First-principles data

Within rev-vdW-DF2, CH$_{3}$CH$_{2}$CH$_{2}$C adsorbed on Ru/Si-terminated CsCl-type RuSi(110) is found to have a d$_{min}$(C–Si), adsorbate C to surface Si of 1.84 Å, a d$_{min}$(C–Ru), adsorbate C to surface Ru of 2.09 Å and a longest carbon-carbon bond length in the adsorbate of 1.54 Å.
copper at the Σ3 (110) twist boundary in body-centered cubic molybdenum (one solute per 0.84 nm² of boundary area) was studied in r2SCAN (remark: only its sign was checked against measurements), where its Rice-Wang change in cleavage work per impurity atom (negative when embrittling), impurity at its minimum-energy site on either cleaved surface equals -0.57 eV and its change in work of separation per unit area (solute at its most stable site on either fracture surface) equals -0.11 J/m².
NiSi (Pnma) (MnP-type structure, axes b < a < c, in uniaxial strain normal to (100), lateral lattice held) was studied in r2SCAN, where its volume strain ε$_{V}$ in tension at ε = 18% equals 18.0 %, its volume strain ε$_{V}$ in tension at ε = 21% equals 21.0 %, its volume strain ε$_{V}$ in tension at ε = 24% equals 24.0 % and its volume strain ε$_{V}$ in tension at ε = 27% equals 27.0 %.
Re replacing Sn in rutile stannic oxide (P42/mnm) was studied in r2SCAN (remark: the spin is unsure), where its N$_{unpaired}$ (q = +3) equals 0.0, its N$_{unpaired}$ (q = +2) equals 1, its N$_{unpaired}$ (q = +1) equals 2, its N$_{unpaired}$ (q = 0) equals 3, its local magnetic moment on the Re atom in charge state +2, within its PAW sphere equals 0.84 μ_B and its local magnetic moment on the Re atom in charge state +1, within its PAW sphere equals 1.65 μ_B.
Within r2SCAN, Mo substituting for Si at the (211) twin boundary in C11b MoSi2 (substituting on the most open Si site, one antisite atom per 0.85 nm²) (remark: not checked against measurements) is found to have an E$_{seg}$ vs. substitutional solute in bulk MoSi$_{2}$ (E$_{seg}$ < 0: segregation favored) of -3.14 eV.
The $\mathrm{N_{C}}$-$\mathrm{O_{i}}$ complex in 4H-carborundum (4H polytype, charge state -1, point group Cs) was studied in r2SCAN (remark: further local modes may be missing), where its ⟨d(O–Si)⟩ over 2 Si neighbors of the defect O equals 1.682 Å, its ⟨d(N–Si)⟩ over 2 Si neighbors of the defect N equals 1.770 Å and its total magnetic moment (spin contribution) equals 0 μ_B.
Within r²SCAN ΔSCF on r²SCAN+rVV10 geometries, an O atom (bonded to C and Ti; accepting an H bond from O; one of 3 alike) of intact adsorbed Ti(OMe)4 on Al$_{2}$O$_{3}$ (amorphous, 7.2 surface OH per nm²) (surface coverage 0.90 nm⁻²) (remark: its lab check passed, but had no case like this; one small patch, and a learned potential made the glass; the surface is metastable, as it has a lower form) is found to have an O 1s core-electron binding energy (CEBE) from the adsorbate-free substrate's vacuum level on a scale anchored to one measured line of 537.10 eV, an O 1s BE shift from the substrate signal of 1.07 eV, an initial-state contribution to the O 1s core-level shift relative to the substrate peak of 1.32 eV and a final-state contribution to the O 1s core-level shift relative to the substrate peak of -0.25 eV.
the reaction NH3* → NH2* + H* on Ir(111) precovered with 1.9 (MeCp) per nm² (1.61 nm² cell) was studied in RPBE//rev-vdW-DF2 (remark: any barrier to entering the layer is left out), where its transition-state energy relative to the gas-phase reactant equals 0.91 eV.
Within transition-state theory on optB88-vdW//r²SCAN+rVV10, the reaction HfI4 → HfI3* + I* on amorphous Si$_{3}$N$_{4}$ surface with 4.3 NH$_{2}$ nm⁻² and 4.3 NH nm⁻² (1.16 nm² slab cell, gas phase at 10 Pa) (remark: r2SCAN+rVV10 missed its lab check on sticking probabilities; includes a surface proton's move; its edge-sharing tetrahedra may be unusually reactive; one patch of a glass that a learned potential made; the saddle may be that of another motion; the slab has a lower form; with estimated vibrations) is found to have a lg(k/s⁻¹) for the reaction starting from the adsorbed state, 250 °C of -4.1.
Within r²SCAN on r²SCAN+rVV10 geometries, a surface O atom (bonded to Si, and to Hf of the adsorbate; 0.1 Å above the adsorbate-free surface's top heavy atom) beside the adsorbed product of the step O-Hf(MeCp)2(OMe)* + NH3 → O-Hf(MeCp)2(NH2)* + MeOH (earlier: Hf(MeCp)2Me(OMe) binds at O-H and loses Me as CH4) on α-cristobalite SiO2(101) with 4.9 single silanols per nm² (coverage 0.61 per nm²) (remark: the product may have lower forms) is found to have a Bader effective charge of oxygen in the ground state of -1.47 e and an O Bader charge (core-hole state, incl. hole charge) of -0.84 e.
CaZn2 (Imma) (r2SCAN structure, axes a < b < c) was studied in LAK, where its ballistic conductance per unit area across the (111) plane equals 0.505 ×10¹⁵ S/m².
the splitting of the germanium model compound GeH(GeH$_{3}$)$_{2}$-GeH$_{3}$ at the Ge-Ge bond by the HF$_{2}$⁻ anion in water (direct mechanism with no adduct intermediate, 3 additional explicit waters, etchant concentration 1 mol/L) was studied in PBE0-D3(BJ)/SMD//B3LYP-D4 (remark: this method missed its lab check), where its reactant-complex free energy at 25 °C, referenced to the free reactants equals 26.9 kJ/mol, its Gibbs energy of the transition state relative to the separated reactants (Ge-F forms, Ge-Ge breaks and H transfer, 25 °C) equals 166.7 kJ/mol and its Gibbs free energy of the product complex relative to the separated reactants at 25 °C equals 65.7 kJ/mol.